First-principles data

crystal & space group & method & result \\
\hline
orthoferrite EuFeO3 & Pnma & r2SCAN+U & absolute difference between majority- and minority-spin VBM energies 0.09 eV; energy of the other spin channel's band edge above the conduction band minimum 2.51 eV \\
AgTiF6 & P-1 & HSE & maximum absolute local magnetic moment on Ag (atomic-sphere integration) 0.67 μB \\
C$_{3}$H$_{5}$F$_{6}$FeN$_{4}$O$_{3}$P & P-1, triclinic & r2SCAN+rVV10 & fluorine 2p occupation number per atom 5.6; normalized first moment of the occupied F 2p projected density of states about the VBM -3.97 eV \\
S2 Te3 Y6 Zn1 & C2/m, monoclinic & r2SCAN+rVV10 & lightness (L*) 62; CIE 1976 a* coordinate 3; CIE 1976 b* coordinate 6; chroma in the CIE L*a*b* colour space 7 \\